| crystal | case | functional | remark | lower limit of log10 of the uptake rate on TiSi2(001) over that on SiO2 at 350 °C | upper limit of lg(R_TiSi2(001)/R_SiO2) at T = 350 °C |
|---|---|---|---|---|---|
| bare (001)-oriented C54 TiSi2 compared to amorphous SiO2 having 4.1 OH sites per square nanometer | initial uptake of (cyclopentadienyl)tris(dimethylamido)hafnium with no inhibitor, precursor pressure at the surface 10 Pa | transition-state theory on optB88-vdW//r2SCAN+rVV10 (no better than guessing on published processes) | r2SCAN+rVV10 missed its lab check on sticking probabilities; first steps on ideal surfaces, not a film's selectivity; one patch of a glass that a learned potential made; the limits are for a further step that takes 1 s or no time; the slab has a lower form; this approach missed its lab check on selectivity; uptake on TiSi2(001) may be too high | -3.2 | 0.0 |